protonolysis channel of the gas-phase TaCl5 + HN(CH3)2 reaction leading to Ta(N(CH3)2)Cl4 + HCl by ωB97M-V//ωB97X-D3(BJ) (remark: this method missed its lab check on activation energies) => ΔH‡ (298 K, singlet path, vs. separated reactants) 32.5 kJ/mol
Ta(N(CH3)2)5 + SiH4 → Ta(N(CH3)2)4(SiH3) + HN(CH3)2 (silylation, gas phase) by r2SCAN-D4//ωB97X-D3(BJ) (remark: not checked against measurements) => ΔH‡ (298 K, singlet path, vs. separated reactants) 107.6 kJ/mol
gas-phase reaction Nb(NtBu)H(NEt2)2 → Nb(NtBu)(NEt2) + HNEt2 by CCSD(T)//PBE0-D3(BJ) (remark: not checked against measurements; the saddle lies below the separated products; the products need a change of spin) => enthalpy of activation at 298 K (one step) 208.0 kJ/mol
gas-phase abstraction Ru(EtCp)(dmpd) + CH3 → Ru(cyclo[C(CH2CH2)CHCHCHCH])(dmpd) + CH4, dmpd: 2,4-dimethylpentadienyl by ωB97M-V//ωB97X-D3(BJ) (remark: this method missed its lab check on activation energies) => H(TS) − H(separated reactants) at 298 K on the doublet (S = 1/2) surface 53.0 kJ/mol